* luzonite Ga0.75Al0.25As (space group P-43m), iron-for-gallium substitution, alloy with ordered site occupancies: r2SCAN Bader charge of the Fe atom in charge state 0 0.86 e, Bader charge of the Fe atom in charge state -1 0.74 e
* clean (01-12)-oriented α-Fe2O3 slab, top Fe atom (originally bonded to 5 O) carrying 3 hfac (the surface has 3 H on its O atoms), cell area 1.35 nm²: r²SCAN+rVV10 (remark: a state may be metastable; crowded by its periodic images) net Bader charge on the Fe atom 1.90 e, total Bader charge on the ligands -2.32 e, outward shift of the Fe atom 1.26 Å, minimum Fe-surface bond length 1.95 Å, Nb(Fe–surface), remaining 3